Calculated properties

Calculations on an intermetallic Ti₂Pb(11-20) slab (P6₃/mmc) with DFT-r2SCAN yield a WF of 4.18 eV.